First-principles data

The model's 10 Ga atoms bonded to three As and one O in the GaAs in a stack of HfO2 film on the GaAs(110) substrate was studied in PBEsol on HSE06 geometries (remark: atoms' shifts narrowly missed their lab check; one small model of the interface), where its avg. initial-state Ga 2p CLS vs. mean BE in the GaAs interior equals -0.08 eV, its min. initial-state Ga 2p CLS (vs. GaAs interior average) equals -0.46 eV and its max. initial-state Ga 2p CLS (vs. GaAs-interior average) equals 0.16 eV.
Within r2SCAN, wurtzite Al0.75Sc0.25N co-doped with Zn (2.08% of cation sites) and Si (2.08% of cation sites) (stress-free, one quasi-random Al34Sc12SiZnN48 cell, uniform polarization reversal through the layered hexagonal structure) (remark: not checked against measurements) is found to have a polarization reversal barrier of 137.1 meV per formula unit, an energy of the switched state referenced to the as-built state, dopants staying on the same sites of 7.4 meV per formula unit and a ½ΔP on switching, c-axis component of 118.5 μC/cm2.
Within HSE06, an Al(Si)-C(i) pair in diamond cubic silicon (Fd-3m) (charge 0, spin 1/2, about C2v symmetry, nucleus: Si with 1 C at 1.82 Å and 3 Si at 2.33 to 2.46 Å, 1.82 Å from the atom with the most spin, mean of 2 alike) (remark: the isotropic part lacks core polarization) is found to have an isotropic hyperfine constant a(²⁹Si) of 32.5 MHz and an anisotropic ²⁹Si hyperfine constant b (A∥ = a + 2b) of -0.53 MHz.
a single Rh adatom on Si0.5Ge0.5(100)-(2×1), with one H on each dimer atom (including any reaction with the surface) was studied in rev-vdW-DF2 (remark: the same calculation in r2SCAN+rVV10 missed its lab check; an atom lies within the surface; it reacts with the surface, and a lower structure may well be missing), where its adsorption energy relative to the isolated gas-phase atom (positive = exothermic) equals 5.09 eV.
pseudomorphic Ru on bare ZrN(100) was studied in RPBE (remark: the same calculation in r2SCAN+rVV10 missed its lab check on wetting; a stack has a lower form in a 2×2 cell), where its film growth energy per atom for monolayer 2, referenced to the relaxed bulk metal equals 0.31 eV and its film growth energy per atom for monolayer 3, referenced to the relaxed bulk metal equals 0.21 eV.
tetragonal barium titanate (P4mm) (tetragonal perovskite structure, in shear on (010) along [001], other stresses relaxed) was studied in PBEsol (remark: in r2SCAN the structure is unstable, or nearly so, even before it's strained), where its Cauchy shear stress τ under 1.4% shear deformation equals 1.10 GPa, its Cauchy shear stress τ under 1.92% shear deformation equals 1.65 GPa, its Cauchy shear stress τ under 2.4% shear deformation equals 2.21 GPa, its Cauchy shear stress τ under 3.5% shear deformation equals 3.28 GPa, its Cauchy shear stress τ under 7% shear deformation equals 6.58 GPa and its Cauchy shear stress τ under 10.5% shear deformation equals 9.15 GPa.
Within optB88-vdW//rev-vdW-DF2, the MoO(C2H4)Cl3* fragmentation step giving MoOCl3* + C2H4* on an Mo(110) slab (remark: this method puts whole depositions too far uphill) is found to have a ΔEr (each adsorbed species calculated separately) of -0.73 eV.
The point defect C(i) in monoclinic zirconia (P2_1/c) (charge +2, atom: C with 2 O at 1.31 to 1.33 Å and 2 Zr at 2.37 to 2.64 Å, part of the defect) was studied in r2SCAN ΔSCF (remark: such values missed their lab check), where its initial-state C 1s binding-energy shift with respect to the C interstitial with charge +4 equals -3.21 eV.
Within r2SCAN-D4//ωB97X-D3(BJ), the entrance-channel complex of the gas-phase CuCl + N2H4 → Cu(NH2NH) + HCl protolysis (singlet) (remark: not checked against measurements) is found to have a H − H(separated reactants) at 298 K of -182.2 kJ/mol.
Within HSE06 on r2SCAN+rVV10 geometries, the (100) 180° DW in the tetragonal phase of PbTi0.833Hf0.167O3 (one random arrangement of 180 sites) (remark: not checked against measurements; may not be converged with the cell's length) is found to have a mean domain-wall motion barrier (rigid planar wall, one step) of 76 mJ/m².
the reaction C2H4* + O* → CH2CH* + OH* on Ir(111) was studied in optB88-vdW//rev-vdW-DF2 (remark: not checked against measurements), where its ΔEr (each adsorbed species calculated separately) equals 0.17 eV.
Within r2SCAN+rVV10, one Ta atom on free-standing monolayer 1H-MoS2 with O in place of one S of the upper face (at the transition state for passing through) is found to have a closest Ta–Mo distance of 2.57 Å and an E_def(sheet) of 8.18 eV.